Simulation summary

harmonic transition-state theory on rev-vdW-DF2 gives the reaction Ru(cymene)(chd)* → Ru(cymene)* + chd* on Ru(0001) precovered with 10.1 H per nm² (1.59 nm² cell, chd: 1,3-cyclohexadiene, cymene: p-cymene) (remark: this method missed its lab check on clean surfaces' barriers; the layer rearranges into a higher form than its reference, and a lower one may exist; the search may have missed a lower arrangement of the layer; the path may rise further; any barrier to entering the layer is left out; only an estimate, as no saddle converged; may be too fast, as any rise to the separated fragments isn't counted) a log10 of the reaction probability per collision from the gas (300 °C, if the layer doesn't block it) of -2.3.